Computed values

Compound & Space group & System & Method & Remark & Result \\
\hline
K2CdTiO4 & I-4 & +3.38% shear strain between [001] and [110] & r²SCAN+D3(BJ)-ATM & doubtful & reciprocal of the direction-averaged inverse hole effective mass 4.721 m_e \\
SrMoTeO6 & P312, trigonal & - & MS-PBEl & - & reciprocal of the direction-averaged inverse hole effective mass 1.500 m_e \\
LaAuSe2 & Pnnm & - & vdW-DF & - & reciprocal of the direction-averaged inverse hole effective mass 0.736 m_e \\
C16H28CuN2O2 & C2/c, monoclinic & - & r²SCAN+D4 & doubtful & reciprocal of the direction-averaged inverse hole effective mass 5.975 m_e \\
orthorhombic indium vanadate & - & +1% biaxial strain in the (001) plane & DFT-PBEsol & doubtful & reciprocal of the direction-averaged inverse hole effective mass 1.944 m_e \\
C3H5N3O8 & Cmc2_1, orthorhombic & - & rVV10 & doubtful & reciprocal of the direction-averaged inverse hole effective mass 7.589 m_e \\
C5FeO5 & C2/c, monoclinic & - & rVV10 & doubtful & reciprocal of the direction-averaged inverse hole effective mass 5.855 m_e \\
RbNaSc2S4 & P-6m2, hexagonal & - & DFT-PBEsol & - & reciprocal of the direction-averaged inverse hole effective mass 0.554 m_e \\
AuBr3 & P21/c & on the lattice of AuCl3 & HSE06+D3(BJ) & doubtful & reciprocal of the direction-averaged inverse hole effective mass 1.141 m_e \\
Pb2SSe & P3m1 & - & DFT-PBEsol & - & reciprocal of the direction-averaged inverse hole effective mass 0.301 m_e \\
γ-tellurium dioxide & P2_12_12_1, orthorhombic & -2% uniaxial strain along [001] & SG4 & - & reciprocal of the direction-averaged inverse hole effective mass 2.693 m_e; median energy of optical transitions 5.929 eV; total energy per atom referenced to zero strain 0.990 meV/atom; σ_uniaxial (tensile > 0) -0.821 GPa \\
SrCaY4O8 & F-43m, cubic & -0.8% biaxial strain in the (001) plane & DFT (r2SCAN) & doubtful & reciprocal of the direction-averaged inverse hole effective mass 1.589 m_e \\